Computed values

* CH<sub>3</sub>CH<sub>2</sub>CHC* dissociation to CH<sub>3</sub>CHCHC* + H* over Si-terminated TiSi(210) (lattice constants b < c < a): rev-vdW-DF2 (remark: not checked against measurements) reaction energy at infinite separation of the adsorbed species -0.03 eV
* amorphous InGaZnO<sub>4</sub> surface with an OH density of 6.9 nm⁻², reaction OH* + BuSH → SBu* + H2O (BuSH = butanethiol), 1.16 nm² supercell: rev-vdW-DF2//r2SCAN+rVV10 (remark: not checked against measurements; one patch of a glass that a learned potential made; the slab has a lower form) E(adsorbed products) − E(separated reactants) -0.57 eV, energy of the separated products relative to the separated reactants -0.43 eV, desorption energy of the gaseous by-product 0.14 eV
* the reaction Ru(cod)(CO)* → Ru(CO)* + cod* on Ru(0001), cod: 1,5-cyclooctadiene: RPBE//rev-vdW-DF2 (remark: this method puts whole depositions too far uphill) reaction energy at infinite separation of the adsorbed species 1.00 eV
* TiN (100), bare, reaction RuO4 → RuO3* + O* at a full inhibitor layer of N,N-dimethylaniline (bound by PhNMe2 → C8H10N* + ½ H2; 2.2 per nm²), less one molecule per cell,, 1.78 nm² supercell: r2SCAN+rVV10 (remark: not checked against measurements; its electronic state is in doubt; other bonds change too) E(adsorbed products) − E(separated reactants) -9.21 eV
* Mo(110) with 0.9 F per nm² on its terrace, etch step *MoOF + *F → MoOF2(g) (the Mo is an adatom, and takes F from the terrace), 1.12 nm² cell: r2SCAN+rVV10 (remark: not checked against measurements) ΔE<sub>rxn</sub> before desorption of the products 0.53 eV
* H-covered Si(001)-2×1, with its top two layers of Ge, reaction H* + H* → H2(g) (recombinative desorption) at neighbouring atoms of two dimers in one row (Ge-H and Ge-H), 2.36 nm² surface cell: HSE06-D3(BJ)//r2SCAN+rVV10 with a ωB97M-V cluster correction (remark: not checked against measurements) reaction energy including product desorption 1.86 eV
* surface step CH<sub>2</sub>CH(CH<sub>2</sub>)O* + O* → CH<sub>2</sub>CH(CH)O* + OH* on the (211) face of rhodium: r2SCAN+rVV10//rev-vdW-DF2 (remark: not checked against measurements; the slab's lower magnetic state isn't used) reaction energy at infinite separation of the adsorbed species -0.70 eV
* amorphous Al2O3 with 7.2 OH per nm², carrying the product of Mo(C6H6)2 → Mo(C6H6)* + C6H6, reaction Mo(C6H6)* + H2 → Mo(H2)* + C6H6 (with the co-reactant's H-H bond parted), 1.11 nm² cell: optB88-vdW//r2SCAN+rVV10 (remark: not checked against measurements; one patch of a glass that a learned potential made; the precursor's own reaction is doubtful; the slab has a lower form) energy of the separated products relative to the separated reactants 1.48 eV
* amorphous SiO2 with 4.1 OH per nm², carrying the product of O-H* + Mo(PhEt)2 → O-Mo(PhEt)(PhEt·H)*, reaction Mo(PhEt)(PhEt·H)* + H2 → Mo(PhEt·H)(H2)* + PhEt (with the co-reactant's H-H bond parted), 1.45 nm² supercell: HSE06-D3(BJ)//r2SCAN+rVV10 (remark: not checked against measurements; one patch of a glass that a learned potential made; the precursor's own reaction is doubtful; the slab has a lower form) reaction energy from the separated reactants to the separated products, with the surface annealed 1.43 eV
* elementary step CH<sub>3</sub>N(CH<sub>2</sub>)CH<sub>3</sub>* + * → CH<sub>3</sub>N(CH)CH<sub>3</sub>* + H* on Cu(111): RPBE//rev-vdW-DF2 (remark: not checked against measurements) reaction energy at infinite separation of the adsorbed species 0.58 eV
* reaction Ru(chd)* → Ru* + chd* on Ru/Si-terminated CsCl-type RuSi(110), chd: 1,3-cyclohexadiene: rev-vdW-DF2 (remark: this method puts whole depositions too far uphill) reaction energy at infinite separation of the adsorbed species 1.04 eV
* In<sub>2</sub>O<sub>3</sub> (amorphous), reaction In-O + H2O → In-OH + H-O of one molecule with one In-O bond, at one 2.07 Å bond selected for low transition-state and product energies, attacked In coordinated by 5 O, leaving O by 3 In, In–O–In angles of 90° and 143° to the breaking bond: rev-vdW-DF2 on r2SCAN+rVV10 geometries (remark: the same calculation in r2SCAN+rVV10 missed its lab check on reaction energies; a learned potential made the glass; other bonds change too; the search is unsure in glasses with a metal; the attacked bond doesn't fully break) ΔE<sub>rxn</sub> (vs. free molecule + empty glass, negative = favourable) -0.31 eV
* amorphous HfO<sub>2</sub> surface with an OH density of 6.7 nm⁻², reaction [C2H3O2]* + Ru(tmm)(CO)3 → [C2H3O2]Ru(tmm)(CO)2* + CO (Ru(tmm)(CO)3 = tricarbonyl(trimethylenemethane)ruthenium) at a full inhibitor layer of acetic acid (bound by AcOH + OH* → C2H3O2* + H2O; 6.7 per nm²), 1.19 nm² supercell: rev-vdW-DF2//r2SCAN+rVV10 (remark: not checked against measurements; one patch of a glass that a learned potential made) E(adsorbed products) − E(separated reactants) 0.65 eV, energy of the separated products relative to the separated reactants 0.86 eV
* amorphous Ta<sub>2</sub>O<sub>5</sub> surface with an OH density of 4.7 nm⁻², reaction O-H* + Mo(NtBu)2(NMe2)2 → O-Mo(NtBu)(NHtBu)(NMe2)2* (Mo(NtBu)2(NMe2)2 = bis(tert-butylimido)bis(dimethylamido)molybdenum), 1.27 nm² supercell: optB88-vdW//r2SCAN+rVV10 (remark: not checked against measurements; one patch of a glass that a learned potential made; the slab has a lower form) E(adsorbed products) − E(separated reactants) -2.09 eV
* surface step IrF<sub>6</sub>* + H* → IrF<sub>5</sub>* + HF* on the (211) face of iridium: optB88-vdW//rev-vdW-DF2 (remark: this method puts whole depositions too far uphill) reaction energy at infinite separation of the adsorbed species -0.68 eV
* decomposition of adsorbed Al(N(CH<sub>3</sub>)<sub>2</sub>)F<sub>2</sub> to surface-bound Al(N(CH<sub>3</sub>)<sub>2</sub>)F and one F adatom on the Al-terminated (110) surface of Al<sub>3</sub>Ti: RPBE//rev-vdW-DF2 (remark: this method puts whole depositions too far uphill) reaction energy at infinite separation of the adsorbed species 0.46 eV